{"compound": "PtAsTe4", "space_group": "C2/m", "method": "r2SCAN+rVV10", "elastic stiffness C11 [GPa]": 84.6, "elastic stiffness C12 [GPa]": 26.9, "elastic stiffness C13 [GPa]": 43.3, "elastic stiffness C22 [GPa]": 122, "elastic stiffness C23 [GPa]": 59.7, "elastic stiffness C33 [GPa]": 65.7}
{"compound": "Sc3Ta2NbC6", "space_group": "C2/m", "method": "DFT (r2SCAN)", "elastic stiffness C46 [GPa]": 14.1}
{"compound": "rhombohedral lanthanum cobalt silicide La2Co2Si", "space_group": "R-3m, no. 166", "method": "r2SCAN+rVV10", "remark": "elastically unstable", "elastic stiffness C11 [GPa]": 104, "elastic stiffness C12 [GPa]": 47.9, "elastic stiffness C13 [GPa]": 13.2, "elastic stiffness C33 [GPa]": 56.4, "elastic stiffness C44 [GPa]": -3.9, "elastic stiffness C14 [GPa]": 6.8}
{"compound": "monoclinic strontium platinum ruthenium oxide Sr2PtRuO6", "space_group": "C2/m, no. 12", "method": "DFT (r2SCAN)", "elastic stiffness C46 [GPa]": 3.2}
{"compound": "tetragonal intermetallic WMoCr2", "space_group": "P4/mmm, no. 123", "method": "DFT (r2SCAN)", "elastic stiffness C11 [GPa]": 429, "elastic stiffness C12 [GPa]": 211, "elastic stiffness C13 [GPa]": 145, "elastic stiffness C33 [GPa]": 499, "elastic stiffness C44 [GPa]": 109, "elastic stiffness C66 [GPa]": 176}
{"compound": "monoclinic silver tungsten oxide AgWO4", "space_group": "P2/c, no. 13", "method": "DFT (r2SCAN)", "remark": "elastically unstable", "elastic stiffness C11 [GPa]": 146, "elastic stiffness C12 [GPa]": 74.2, "elastic stiffness C13 [GPa]": 100, "elastic stiffness C22 [GPa]": 120, "elastic stiffness C23 [GPa]": 74.5, "elastic stiffness C33 [GPa]": 259}
{"compound": "Ca5TeSe4", "space_group": "I4/m", "method": "r2SCAN+rVV10", "elastic stiffness C11 [GPa]": 108, "elastic stiffness C12 [GPa]": 26.2, "elastic stiffness C13 [GPa]": 17.9, "elastic stiffness C33 [GPa]": 115, "elastic stiffness C44 [GPa]": 27.1, "elastic stiffness C66 [GPa]": 35.5}
{"compound": "Bi2PdZrO6", "space_group": "C2", "method": "DFT (r2SCAN)", "elastic stiffness C11 [GPa]": 142, "elastic stiffness C12 [GPa]": 57.0, "elastic stiffness C13 [GPa]": 71.5, "elastic stiffness C22 [GPa]": 143, "elastic stiffness C23 [GPa]": 137, "elastic stiffness C33 [GPa]": 219}
{"compound": "rhombohedral intermetallic Y2ZrFe9", "space_group": "R-3m, no. 166", "method": "DFT (r2SCAN)", "elastic stiffness C11 [GPa]": 183, "elastic stiffness C12 [GPa]": 73.7, "elastic stiffness C13 [GPa]": 78.7, "elastic stiffness C33 [GPa]": 224, "elastic stiffness C44 [GPa]": 51.1, "elastic stiffness C14 [GPa]": 3.9}
{"compound": "monoclinic intermetallic Mg2Pd2In3", "space_group": "C2/m, no. 12", "method": "DFT (r2SCAN)", "elastic stiffness C46 [GPa]": 1.4}
{"compound": "trigonal MnAs2O6", "space_group": "P-31m, no. 162", "method": "r2SCAN+U", "elastic stiffness C11 [GPa]": 365, "elastic stiffness C12 [GPa]": 151, "elastic stiffness C13 [GPa]": 70.0, "elastic stiffness C33 [GPa]": 183, "elastic stiffness C44 [GPa]": 49.1, "elastic stiffness C15 [GPa]": 6.6}
{"compound": "orthorhombic intermetallic ZrAgGaAl", "space_group": "Pmmm, no. 47", "method": "DFT (r2SCAN)", "elastic stiffness C11 [GPa]": 177, "elastic stiffness C12 [GPa]": 86.5, "elastic stiffness C13 [GPa]": 73.0, "elastic stiffness C22 [GPa]": 177, "elastic stiffness C23 [GPa]": 86.8, "elastic stiffness C33 [GPa]": 173}